Task: estimate the r²SCAN+rVV10 result for orthorhombic RbGd₂CuSe₄(001) (Cmcm) (Se termination above Gd, from the bulk band edges).
Answer: E_vac − E_CBM 4.0 eV

Q: What does HSE06 give for a Cl substitutional on O in triclinic ordered In₀.₅Ga₁.₅O₃ (P-1) (2i position, fractional coordinates 0.24, 0.32, 0.4)?
A: The (0/+1) defect level above the top of the valence band is 3.73 eV and the (0/+1) defect level below the bottom of the conduction band is 0.03 eV.

Q: What does r²SCAN+rVV10 with HSE06 band edges give for Bi vacancy in RbBi5Te8 (C2/m) (site 4i at 0.2 0 0.85) (remark: further charges may be stable)?
A: The zero-phonon line energy E_ZPL for capture of a hole by the defect with charge 0 is 0.76 eV, the E_rel (h⁺ capture at q = 0) is 0.68 eV, the average vibrational quantum for hole capture by a center of charge 0 is 5 meV, the lower-bound estimate of the Huang–Rhys parameter S for hole trapping in charge state 0 is 129.2 and the classical barrier ΔEb for non-radiative hole capture in the 0 charge state is 0.00 eV.

Task: estimate the r²SCAN+rVV10 result for trigonal GeSiTe₃(0001) (P-31m) (3 Te termination above Si).
Answer: surface formation energy 0.2 J m⁻²